Calculated properties

Calculations on Al(CH3CH(CH2)CH3)(N(CH3)2) adsorbed on Al-terminated Al3Ta(110) with rev-vdW-DF2 yield a minimum adsorbate–surface Al–Ta distance of 2.72 Å, a d$_{min}$(Al_ads-Al_surf) of 2.80 Å, a minimum adsorbate–surface N–Al distance of 2.01 Å, a r(Al–C) within the adsorbate of 1.99 Å, a max. C-C bond length (adsorbate) of 1.54 Å and a r(Al–N) within the adsorbate of 1.99 Å.

With rev-vdW-DF2, we obtain for AlMe3 adsorbed on bare Ta(110) (adsorbed without dissociation, 0.81/nm²) (remark: at best metastable, as a reacted form is lower in r2SCAN+rVV10) a shortest Al-Ta bond length between adsorbate and surface of 2.81 Å.